{"compound": "adsorbate-free Ru (0001) facet", "system": "surface Ru atom (bonded to 9 Ru, and to Cl and Ti of the adsorbate; 0.1 Å above the adsorbate-free surface's top heavy atom; one of 2 alike) beside the adsorbed product of the step TiCl3* → TiCl2* + Cl* (earlier: TiCl4 dissociates at its bond to Cl), adsorbed at a surface density of 0.99 × 10¹⁴ per cm²", "method": "r2SCAN+rVV10", "remark": "the product may have lower forms", "shortest bond length Ru-Ru [Å]": 2.61, "longest bond length Ru-Ru [Å]": 2.75, "bond length Ru-Cl (to the adsorbate) [Å]": 2.51, "bond length Ru-Ti (to the adsorbate) [Å]": 2.97}